Crystal  Space group  System  Method  Remark  Result
Bi₄CdSr₃K₄  I-42m, tetragonal  -  HSE06  -  theoretical band-gap energy 0.86 eV
Sn₂Ta  P6₄22, hexagonal  (0001) slab, film thickness 14.8 Å  HSE06  -  electronic DOS in a window of about ±0.2 eV centered on the Fermi energy 0.628 states/eV per atom
SiO₂  P1, triclinic  neutral vacant O site (site 2 of 8), O-rich limit, 24-atom supercell  PBEsol  -  defect formation energy 5.59 eV
RuBa₃NaO₆  R-3c, rhombohedral  Fe incorporated on the Ru sublattice, sublattice concentration 1/4  r2SCAN  not the ground state; doubtful: two programs disagree under PBEsol  max. atomic spin moment m_s 2.572 Bohr magnetons
Mg₂STe  R3m, rhombohedral  (11-20) slab, film thickness 6.4 Å  PBEsol+SOC  doubtful: it includes the strain energy of another functional's geometry  γ_surf 0.42 J m-2
C₃N  Cmmm, orthorhombic  -  rev-vdW-DF2  -  theoretical energy gap between occupied and unoccupied states 0.000 eV
Ti₂Zr₂HfN₅  I4mm, tetragonal  neutral Ti antisite on the Zr site (site 2 of 2), 50-atom host supercell  HSE12s  -  electronic DOS in a window of about ±0.4 eV centered on the Fermi energy 0.341 states/eV per atom
NbNi2Al  P4/mmm  -  PBEsol  -  minimum optical phonon frequency ω_min at the Γ point (imaginary modes negative) 163.6 cm-1